Calculated properties

gamma-CuTi-type AgZr, (100) surface, 3.4 Å slab
functional: DFT-PBEsol
density of states within about 0.2 eV of the Fermi level: 1.157 states/eV per atom

Zr2CN (R-3m), (11-20) surface, 9.9 Å film
functional: WC
density of states within about 0.2 eV of the Fermi level: 0.408 states/eV per atom

cubic AgAl2Pd (Fm-3m, no. 225)
functional: DFT-PBE
density of states within about 0.2 eV of the Fermi level: 0.211 states/eV per atom
mean Fermi velocity: 12.46 10⁵ m/s

cubic NiTi2 (Fm-3m, no. 225), (111) surface, 13.5 Å slab
functional: DFT-PBEsol
density of states within about 0.2 eV of the Fermi level: 1.749 states/eV per atom